Within r2SCAN, Mg5In4Sn2 (space group Pbam) is found to have an intraband plasma frequency of 6.14 eV, an RMS Fermi velocity of 9.83 ×10⁵ m/s, a resistivity–mean free path product (ρλ) of 13.7 ×10⁻¹⁶ Ω m², a minimum plasma frequency of 5.29 eV, a largest intraband plasma frequency of 6.94 eV and a ρ × λ (best axis) of 11.1 ×10⁻¹⁶ Ω m².